Calculated properties

crystal, space group, case, method, formation energy [eV]
monoclinic NaY2AgSe4, P2/m, "neutral antisite silver on the selenium sublattice (next to 1 Ag, 2 Na and 3 Y), 32-atom cell, from the pure elements", r2SCAN, 4.7
TaMo3Se6Te2, Cm, "neutral Se vacancy (site 3 of 6), 24-atom cell, from the pure elements", rVV10, 2.6